DFT results

At the RPBE-D3//r2SCAN+rVV10 level, SiMe3(NMe2) adsorbed on bare α-quartz SiO2(0001), closed by siloxane bridges (coverage 0.70 per nm², intact) (remark: not checked against measurements) shows an adsorption energy (negative if bound) of -0.54 eV.